Computed values

Crystal	Symmetry	System	Functional	Remark	Result
ScCu₂TlP₂	P3̄m1	-	r2SCAN	-	theoretical band gap 0.0 eV
H2N–Si–O–Si(NH)–OH dimers at −1% strain	-	-	VASP (PBE, half hole)	-	Si 2p shift of the left atom 1.57 eV; Si 2p shift of the right atom 1.93 eV
wurtzite BP	P63mc	-	r²SCAN+rVV10	-	net moment 0.0 μB per atom
TiNbPd8	Pmm2	-	r2SCAN	-	volume 15 Å³ per atom
uranium diboride (UB₂)	P6/mmm	(202̄1) slab	PBE	-	surface energy 3.0 J/m²
Tl2Ba2Pb3F12	C2/m	element: F, temperature: 800, vacancies: 0	PET-MAD corrected by r²SCAN, by classical dynamics	-	log10 of F's tracer diffusion coefficient (or its upper limit) at 800 K in the perfect crystal, in dynamics under a potential corrected by DFT -4.78 cm²/s; log ionic conductivity of F (or its upper limit) at 800 K in the perfect crystal 0.18 log₁₀ of S/cm; activation energy of F's diffusion in the perfect crystal, in dynamics under a potential corrected by DFT 0.28 eV
Ca₂(PF₆)₂ClF	P1̄	-	PBEsol	-	energy of Ce³⁺'s relaxed 5d level 4.35 eV
YHO	Pnma	-	r²SCAN+D4	-	energy of formation -2.5 eV per atom
Ba₃Te₂O₉	P6₃/mmc	ion: Cu, by: interstitial, directions: 1	r²SCAN (on a learned potential's structures, which DFT didn't relax again where its forces were small, with any size correction from that potential's own relaxations)	-	migration barrier for interstitial Cu 1.29 eV
DyNi₂BeSi	I4mm	-	r2SCAN	-	volume 14 Å³ per atom
Mo2CuAl5	P-4m2	interstitial H	r2SCAN	-	binding energy of one added H atom -0.61 eV; volume that one added H atom takes up 2.5 Å³; change of the cell's net moment with one H atom added 0.00 μB
Cs₃Sc(AsO₄)₂	P3̄m1	-	NEVPT2	-	energy of Cr³⁺'s ⁴T2 band 1.56 eV; energy of Cr³⁺'s ⁴T1(F) band 2.46 eV
ATO-type SiO2 at 310 K and 8 bar	-	20% Xe in Kr	VASP (PBE-D3)	-	selectivity 21.9
polar HfO₂ with an O3c vacancy next to La and Sr (Δμ(O) = −2 eV)	-	-	our DFT code (r²SCAN, Freysoldt)	-	depth of the first electron 1.30 eV; correlation energy U 1.09 eV; binding energy 2.86 eV
palladium diphosphide (PdP₂)	C2/c	(010) slab	RPBE	-	adsorption energy of H by RPBE -0.33 eV; adsorption energy of S by RPBE -0.29 eV; adsorption energy of H less that of S by RPBE -0.04 eV
ScCu₂GeSi	P4/nmm	-	r2SCAN	-	density 6.02 g/cm³; energy above competing phases 30 meV/atom; cohesive energy 4.54 eV/atom; states at Fermi level 0.20 per eV per atom
SmIr4B4	P42/n	interstitial H	r2SCAN	4f moments left out	binding energy of one added H atom -0.71 eV; volume that one added H atom takes up 2.9 Å³; change of the cell's net moment with one H atom added 0.00 μB
Sr₂Y₂CuGa₃	Pmm2	-	r2SCAN	-	density 4.82 g/cm³; energy above competing phases 86 meV/atom; cohesive energy 3.48 eV/atom; states at Fermi level 0.63 per eV per atom
Ba–S center in Ga₁₈In₁₈N₃₆ (layer thickness 8 nm)	-	-	VASP (PBE+U)	-	level above the valence edge 0.9605 eV; barrier to electron capture 0.0224 eV; log10 of the SRH lifetime -10 s
CoBrCl	P222₁	-	r²SCAN+rVV10	-	density 3.77 g/cm³; energy above competing phases 46 meV/atom; cohesive energy 3.40 eV/atom
PtZnSi	P4/nmm	-	r2SCAN	-	energy of formation -0.5 eV per atom
Ti3Nb2Ge3	P3	-	r2SCAN	-	energy of formation -0.6 eV per atom
La₂IrAg	Fm3̄m	-	PBE	-	density 9.53 g/cm³; energy above competing phases 80 meV/atom; cohesive energy 5.03 eV/atom; states at Fermi level 0.81 per eV per atom
GeSi:Ga (43% Si, N_Ga = 10^19.62 cm⁻³, T_growth = 500 °C)	-	-	HSE (25% exact exchange in Si, 33% in Ge) defect energies with mass action	-	log10 of the holes per cm³ 19.62; supersaturation 0.000303 eV